| Compound | Symmetry | Method | Mean atomic volume [Å³/atom] |
|---|---|---|---|
| Ag2ZnAlTe4 | Ama2, No. 40 | PET-OMat-S (machine-learned potential) | 31.1 |